Ba3Ge2B6O16 [P-1, triclinic]
functional: DFT-r2SCAN
mean Bader charge (Ba): 1.68 e
mean Bader charge (Ge): 2.49 e
mean Bader charge (B): 2.43 e
mean Bader charge (O): -1.54 e

NaIO3 [Pnma]
functional: DFT-r2SCAN
mean Bader charge (Na): 0.89 e
mean Bader charge (I): 2.64 e
mean Bader charge (O): -1.18 e

Mg2NbN3 [C2/c, monoclinic]
functional: DFT-r2SCAN
mean Bader charge (Mg): 1.72 e
mean Bader charge (Nb): 2.39 e
mean Bader charge (N): -1.94 e

TlSrPSe4 [P21/m, monoclinic]
functional: r2SCAN+rVV10
mean Bader charge (Tl): 0.62 e
mean Bader charge (Sr): 1.53 e
mean Bader charge (P): 0.51 e
mean Bader charge (Se): -0.67 e

La3Pd4Al2 [C2/m, monoclinic]
functional: DFT-r2SCAN
mean Bader charge (La): 1.41 e
mean Bader charge (Pd): -1.54 e
mean Bader charge (Al): 0.96 e

Rh5SnB2 [Immm]
functional: DFT-r2SCAN
mean Bader charge (Rh): -0.19 e
mean Bader charge (Sn): 0.66 e
mean Bader charge (B): 0.15 e

Ti5Sn3Se [P63/mcm, hexagonal]
functional: DFT-r2SCAN
mean Bader charge (Ti): 1.13 e
mean Bader charge (Sn): -1.46 e
mean Bader charge (Se): -1.26 e

MgAu6Sb [P4/mmm]
functional: DFT-r2SCAN
mean Bader charge (Mg): 1.66 e
mean Bader charge (Au): -0.36 e
mean Bader charge (Sb): 0.49 e

Ca6AlN5 [P63/mcm]
functional: DFT-r2SCAN
mean Bader charge (Ca): 1.42 e
mean Bader charge (Al): 2.30 e
mean Bader charge (N): -2.16 e

Sc2Ni2Ga [Immm]
functional: DFT-r2SCAN
mean Bader charge (Sc): 1.51 e
mean Bader charge (Ni): -1.18 e
mean Bader charge (Ga): -0.67 e

Ba2CaReO6 [P-1, triclinic]
functional: DFT-r2SCAN
mean Bader charge (Ba): 1.60 e
mean Bader charge (Ca): 1.56 e
mean Bader charge (Re): 2.85 e
mean Bader charge (O): -1.27 e

Sr6TeSe2S3 [C2/m]
functional: r2SCAN+rVV10
mean Bader charge (Sr): 1.51 e
mean Bader charge (Te): -1.44 e
mean Bader charge (Se): -1.50 e
mean Bader charge (S): -1.54 e

Ti3N2 [R-3c, rhombohedral]
functional: DFT-r2SCAN
mean Bader charge (Ti): 1.29 e
mean Bader charge (N): -1.93 e

K3Ca2PaSe6 [C2/m, monoclinic]
functional: r2SCAN+rVV10
mean Bader charge (K): 0.80 e
mean Bader charge (Ca): 1.50 e
mean Bader charge (Pa): 2.21 e
mean Bader charge (Se): -1.27 e

Sr8AuBi5 [I-4, tetragonal]
functional: r2SCAN+rVV10
mean Bader charge (Sr): 1.36 e
mean Bader charge (Au): -1.14 e
mean Bader charge (Bi): -1.95 e

EuCu(SeO3)2 [C2/c, monoclinic]
functional: r2SCAN+U
mean Bader charge (Eu): 1.98 e
mean Bader charge (Cu): 0.97 e
mean Bader charge (Se): 2.03 e
mean Bader charge (O): -1.17 e

La4Co2Sn [Cc, monoclinic]
functional: DFT-r2SCAN
mean Bader charge (La): 1.02 e
mean Bader charge (Co): -1.35 e
mean Bader charge (Sn): -1.39 e

BaAg12 [I4/mmm, tetragonal]
functional: DFT-r2SCAN
mean Bader charge (Ba): 1.31 e
mean Bader charge (Ag): -0.11 e

calcium metatantalate [C2/m, monoclinic]
functional: DFT-r2SCAN
mean Bader charge (Ca): 1.67 e
mean Bader charge (Ta): 2.96 e
mean Bader charge (O): -1.27 e

RbKI2 [R-3m]
functional: r2SCAN+rVV10
mean Bader charge (Rb): 0.82 e
mean Bader charge (K): 0.83 e
mean Bader charge (I): -0.83 e

Cs2FeBr4 [P-1, triclinic]
functional: r2SCAN+U+rVV10
mean Bader charge (Cs): 0.85 e
mean Bader charge (Fe): 1.17 e
mean Bader charge (Br): -0.72 e

PbHg2O2(SO4) [P-1, triclinic]
functional: DFT-r2SCAN
mean Bader charge (Pb): 1.53 e
mean Bader charge (Hg): 1.04 e
mean Bader charge (S): 4.04 e
mean Bader charge (O): -1.27 e

CsSnI2Br perovskite [P4/mmm, tetragonal]
functional: r2SCAN+rVV10
mean Bader charge (Cs): 0.87 e
mean Bader charge (Sn): 1.04 e
mean Bader charge (I): -0.61 e
mean Bader charge (Br): -0.69 e

beta-copper(II) phosphinate
functional: r2SCAN+rVV10
mean Bader charge (Cu): 1.30 e
mean Bader charge (H): -0.56 e
mean Bader charge (P): 3.42 e
mean Bader charge (O): -1.47 e